With DFT-LDA, we obtain for a sheet of Bi₂Sb₂SeTe₅ (space group Pm) (2-layer stack) (remark: doubtful) an ionization energy of 5.0 eV.
Calculations on the (100) surface of Co2NiSi6 (space group Immm) (7.5 Å film) with PET-OMat-S (machine-learned potential) yield an E_surf of 1.5 J m⁻².